LDA run on calcium-doped tetragonal Hf₀.₅Zr₀.₅O₂ (space group P42/nmc) with Ca on 3.12% of its cation sites and compensating vacancies on 1.56% of its O sites, epitaxially strained to the (111) plane of the polar phase at +1% biaxial strain, in its own lowest-energy orientation, single Zr₁₆Hf₁₅CaO₆₃ SQS (remark: the same calculation in r2SCAN+rVV10 missed its lab check) finished: relative energy with respect to the ferroelectric Pca2_1 film = 19.3 meV per formula unit
r2SCAN run on amorphous In-Ga-Zn oxide (In:Ga:Zn = 1:3:6), O atom (bonded to 2 Ga and 1 Zn; 3.08 Å from the defect) at an O vacancy holding one H (charge +1; as H on metal; the missing O was bonded to 1 Ga and 3 Zn; nearest metals Ga at 1.7 Å, Zn at 2.1 Å, Zn at 2.4 Å, Zn at 2.8 Å and Zn at 3.3 Å) (remark: such values missed their lab check; a learned potential made the glass) finished: ¹⁷O NMR quadrupolar coupling parameter C_Q = 5.38 MHz, asymmetry parameter η of the electric field gradient tensor = 0.74
transition-state theory on rev-vdW-DF2//r2SCAN+rVV10 run on SiOCH model surface of methylated a-SiO₂ (2.8 Si-CH₃/nm², 1.4 OH/nm²), MoO2Cl2 adsorbed on a full inhibitor layer of acetic acid (bound by AcOH + OH* → C2H3O2* + H2O; 0.7 per nm²), A = 1.45 nm², P = 10 Pa (remark: not checked against measurements; one patch of a glass that a learned potential made; the slab may have a lower form; with estimated vibrations) finished: log10(equilibrium coverage) of the molecularly adsorbed species at 400 °C, as a fraction of sites and with reactions neglected = -10.1
CCSD(T)//ωB97X-D3(BJ) run on gas-phase dissociative electron attachment e⁻ + SbH2Et → SbH2 + C2H5⁻ (remark: not checked against measurements) finished: 0 K thermochemical limit for the reaction = 2.47 eV
r2SCAN run on aluminium nitride, Zn_{Al}–v_{N} center, lowest-energy structure taken separately for each charge (remark: not checked against measurements) finished: relaxation volume ΔV_rel of the 0 charge state = 0.7 Å³, slope of the defect formation energy versus biaxial strain in the (001) plane (tensile positive) for charge state 0 = 1 meV/%, lowest slope of formation energy vs. tensile strain among defect orientations, uniaxial stress along [100], charge 0 = -10 meV/%, dE_f/dε for uniaxial stress ∥ [100] (ε > 0 in tension, q = 0, max. over orientations) = 5 meV/%
r2SCAN run on amorphous mixed oxide of indium, gallium and zinc in the atomic proportions 3:1:2, In atom (bonded to 5 O; 2.33 Å from the defect) at an O vacancy (charge +2; the missing O was bonded to 3 In and 1 Zn; nearest metals Zn at 1.9 Å, In at 2.3 Å, In at 2.4 Å, In at 2.6 Å and In at 3.4 Å) (remark: such values missed their lab check, which had only other elements; a learned potential made the glass; includes a lasting rearrangement of the glass) finished: C_Q (e²qQ/h) of ¹¹⁵In = -122 MHz, asymmetry parameter η of the electric field gradient tensor = 0.77
r2SCAN run on amorphous mixed oxide of indium, gallium and zinc in the atomic proportions 2:1:1, Zn atom (neighbours O at 1.89, 1.93, 2.03, 2.13 and 2.34 Å; nearest metal Ga at 2.86 Å; 4.34 Å from the defect) at interstitial H (charge 0; as H on metal; nearest metals Ga at 1.9 Å, Zn at 2.6 Å, Ga at 2.7 Å, Ga at 2.8 Å and In at 2.9 Å) (remark: a learned potential made the glass; the isotropic part lacks core polarization; this form is never the stable one in HSE06) finished: Fermi contact term a_iso for ⁶⁷Zn = -6.2 MHz, principal ⁶⁷Zn hyperfine coupling constant of smallest magnitude = -5.1 MHz, ⁶⁷Zn hyperfine tensor eigenvalue of second-largest magnitude = -5.7 MHz, principal ⁶⁷Zn HFCC (largest in magnitude) = -7.7 MHz
r2SCAN+rVV10//rev-vdW-DF2 run on SiFI(a) → SiI(a) + F(a) on the Si-terminated (111) face of CoSi₂ (remark: not checked against measurements) finished: energy of reaction with all species adsorbed separately = -0.03 eV
rev-vdW-DF2 run on bare Cu₂O(111) surface, ordered monolayer of the phosphonic acid C6H2F5O3P (R-PO(OH)2 → RPO3H* + H*, R = pentafluorophenyl, H* on a surface anion) (remark: not checked against measurements; a non-stoichiometric surface may be more stable; a small difference, which magnifies errors; at one density or more, includes a rearrangement of the surface; at one density or more, a proton has passed between the heads, so the equation gives their average form) finished: reaction energy per additional molecule as coverage goes from 2.15 to 3.23 nm⁻² (negative if favourable) = -2.8 eV
ωB97M-V//ωB97X-D3(BJ) run on gas-phase dissociative electron attachment e⁻ + i-C4H10 → tBu⁻ + H, parent molecule: isobutane (remark: not checked against measurements) finished: 0 K thermochemical limit for the reaction = 4.18 eV
ωB97M-V//ωB97X-D3(BJ) run on gas-phase dissociative electron attachment e⁻ + InCpMe → InCp⁻ (rearranged) + CH3 (remark: not checked against measurements) finished: 0 K thermochemical limit for the reaction = 0.46 eV
HSE06 run on m-phase HfO₂ (P21/c) containing silicon at 3.12% and titanium at 3.12% of all cations, zero pressure, one Hf₃₀SiTiO₆₄ SQS (remark: not checked against measurements) finished: shortest axis of the pseudocubic unit cell = 5.108 Å, intermediate-length cell edge in the pseudocubic setting = 5.133 Å, largest of the three pseudocubic cell lengths = 5.318 Å
ωB97M-V//ωB97X-D3(BJ) (ωB97X-V for some structures) run on gas-phase reaction MoO2Br2 + Si(CH3)(OSiH3)3 → MoO2(CH3)Br + SiBr(OSiH3)3, second reactant: a molecular model of a methyl; surface modeled: a low-k organosilicate (remark: not checked against measurements; another of the model's groups binds in the highest saddle, which may lie too low) finished: enthalpic barrier at 298 K from infinitely separated reactants along the singlet reaction path = 164.6 kJ mol⁻¹
r2SCAN+rVV10 run on ZnEt2 adsorbed on bare Ta(110), coverage 0.81 per nm², reacted: split into ZnC2H5 (on Ta) and C2H5 (on Ta), 1 Zn-C bond opened (remark: this method missed its lab check; other products may be lower) finished: adsorption energy of the reacted state relative to the gas-phase molecule (negative if exothermic) = -3.23 eV
HSE06 on r2SCAN+rVV10 geometries run on polar o-phase (Pca21) HfO₂ (010) film with 8 layers of metal ions and vacuum on both sides, top and bottom surfaces each with 2 adsorbed H₂O per 26 Å² cell, polar direction c (remark: not checked against measurements; sensitive to the arrangement of H) finished: absolute vacuum-level difference between the two surfaces = 0.00 eV, ionization potential change ΔI compared with the bare slab (bulk valence band top to vacuum level, both faces averaged) = -0.52 eV
r2SCAN run on nickel monoaluminide (No. 221), V_Ni–N complex, N with 1 Ni and 4 Al neighbors (remark: rough, from a coarse k-mesh) finished: trace of the relaxation volume tensor = 1.4 Å³
ωB97M-V//ωB97X-D3(BJ) run on gaseous ClF, name: chlorine monofluoride finished: Cl 3p contribution to the orbital from which the electron is removed in vertical ionisation = 79 %, F 2p contribution to the orbital from which the electron is removed in vertical ionisation = 20 %, RMS radius of the vertically ionized orbital = 1.2 Å
transition-state theory on rev-vdW-DF2//r2SCAN+rVV10 run on bare ruthenium(0001), reaction tBuCOOH → O2CtBu* + H* (by O-H scission; tBuCOOH = pivalic acid), A = 1.01 nm², P = 10 Pa (remark: this method missed its lab check on sticking probabilities) finished: Arrhenius activation energy E_a with the adsorbed state as initial state, T = 250 °C = 0.24 eV, log10 of the rate constant from the adsorbed state in s⁻¹ at 250 °C = 10.6, log10 of the rate constant of the reverse reaction in s⁻¹ at 250 °C = 0.4, log10 of the reaction probability at 250 °C = 0.0
r2SCAN on PBEsol geometries run on ditantalum silicide (No. 140), randomly distributed Ta_Si substitutional defects, defect-to-lattice-site ratio 6.2:100, corresponding to 19% of the silicon positions (remark: many defects may have changed form on relaxing) finished: estimated relative weight of Ta states in the Fermi-level PDOS = 100 %, estimated relative weight of Si states in the Fermi-level PDOS = 0.0 %
r2SCAN ΔSCF on r2SCAN+rVV10 geometries run on clean (110) surface of tungsten, C atom (bonded to 3 H and O) of intact adsorbed SiMe3(OMe), coverage = 0.88/nm2 (remark: its lab check passed, but had no case like this) finished: C 1s core-level binding energy relative to E_F (calibrated against one experimental peak) = 286.42 eV
r2SCAN run on amorphous InGaO_x (In/Ga = 1/1), Ga atom (with a share of the trapped electrons; neighbours O at 1.86, 1.88 and 1.89 Å; nearest metal Ga at 2.45 Å; 1.58 Å from the defect) at an O vacancy (charge 0; the missing O was bonded to 1 In and 2 Ga; nearest metals Ga at 1.4 Å, Ga at 1.6 Å, In at 2.6 Å, In at 3.8 Å and In at 3.9 Å) (remark: such values missed their lab check; a learned potential made the glass; the sign means little, as η is near 1) finished: ⁷¹Ga quadrupole coupling C_Q (eQV_zz/h) = 20.6 MHz, asymmetry parameter η of the electric field gradient tensor = 0.86
B2GP-PLYP-D3(BJ)//ωB97X-D3(BJ) run on gas-phase dissociative electron attachment e⁻ + Ru(MeCp)H → RuH⁻ + MeCp (remark: not checked against measurements) finished: 0 K thermochemical limit for the reaction = 3.58 eV
PBE0-D3(BJ)/SMD//B3LYP-D4 run on AcOOH-mediated oxidation of the silicon model compound SiH₂(OH)–SiH(SiH₃)₂ at its Si–Si bond in water, 3 additional explicit water molecules, 1 M etchant, stepwise oxidation (remark: this method missed its lab check) finished: Gibbs free energy barrier at 25 °C (largest rise from the reactants or any preceding minimum) = 72.8 kJ mol⁻¹, log10 of the per-bond transition state theory rate in s⁻¹ at 25 °C in 1 M etchant = 0.0
r2SCAN+rVV10 run on clean Si(001)-2×1, band of the Ge-B stretch of BH2 bonded to two Ge (mixed with the skeletal bend at GeH bonded to B, Ge and two Si; the higher in wavenumber of 2 such; one mode per cell) at the reacting site after the step BH3(g) → BH2* + H* (at the two atoms of one dimer (bare Ge and bare Ge)), 2.4 nm² cell (remark: not checked against measurements; this method's intensities are noisy on Si and Ge, and weak ones by twofold or more; the product may have lower forms) finished: infrared band strength per cell for out-of-plane polarisation = 0.0 km/mol
LC-ωPBE-D3(BJ)/SMD//B3LYP-D4 with no outer waters run on aqueous conversion of [VO(C6H7O7)(OH)(H2O)]⁺ (distorted octahedral, singlet, ligand bound by 1 alcohol O and 2 carboxyl O, protonated at carboxyl O ×3) to [VO(C6H7O7)(OH)(H2O)2]⁺ (octahedral, singlet, ligand bound by 1 alcohol O and 1 carboxyl O, protonated at carboxyl O ×3), balanced by liquid water; ligand, in any protonation state: citrate (remark: not checked against measurements) finished: standard Gibbs energy change at 25 °C = 9.2 kJ mol⁻¹
r2SCAN + a Boltzmann size-effect model run on CaP₂Pd₂ (No. 139), J ⟂ [11̄1] within the (110) surface plane, single crystal, Fuchs-Sondheimer-type diffuse surfaces with p = 0 (remark: not checked against measurements; its bulk resistivity comes from a calculation that missed its lab check) finished: ρ_film (5 nm, 295 K) = 40.5 μΩ·cm, ρ_film (10 nm, 295 K) = 33.0 μΩ·cm, ρ_film (20 nm, 295 K) = 29.1 μΩ·cm
ωB97M-V//r2SCAN+rVV10 run on BuSH adsorbed on bare anatase TiO2(101), coverage 0.86 per nm², intact (remark: not checked against measurements) finished: adsorption energy, defined as E(adsorbate/surface) − E(surface) − E(free adsorbate) = -1.19 eV
scalar-relativistic Hartree-Fock run on an isolated pair of neutral Ga and Xe atoms, lowest electronic state found, head-on collision, by centre-of-mass energy (remark: not checked against measurements) finished: closest-approach distance at 1 eV = 2.676 Å, closest-approach distance at 3 eV = 2.262 Å, closest-approach distance at 10 eV = 1.847 Å, closest-approach distance at 30 eV = 1.504 Å, closest-approach distance at 100 eV = 1.161 Å, closest-approach distance at 300 eV = 0.904 Å
r2SCAN+rVV10//rev-vdW-DF2 run on the reaction Zn(C2H5)* + H* → Zn* + C2H6* on Co(0001) (remark: this method puts whole depositions too far uphill) finished: energy of reaction with all species adsorbed separately = 0.12 eV
r2SCAN+rVV10 run on rutile-type TiO₂ with 6 Zr substituted for Ti per 8 formula units, one quasirandom arrangement, vanishing stress tensor, sp. gr. Cm (remark: not checked against measurements) finished: effective number of neighbours coordinating zirconium = 6, Δr_max(Zr) from the ideal site = 0.09 Å, Δr_max(O) from the ideal site = 0.14 Å
r2SCAN+rVV10 run on tin-doped ZrO₂, monoclinic P21/c polymorph, 3.12% cation-site doping, zero pressure, one Zr₃₁SnO₆₄ SQS (remark: not checked against measurements) finished: shortest axis of the pseudocubic unit cell = 5.127 Å, intermediate-length cell edge in the pseudocubic setting = 5.227 Å, largest of the three pseudocubic cell lengths = 5.293 Å
HSE06 on r2SCAN+rVV10 geometries run on 180-degree domain wall lying in (010) in ferroelectric Pca21 ZrO₂, with the tetragonal pattern kept and the polar layers shifted by half a cell (remark: not checked against measurements) finished: σ_DW = 242.1 mJ/m², rigid-wall hopping barrier for one step, O staying in its cation tetrahedron = 53.4 mJ/m²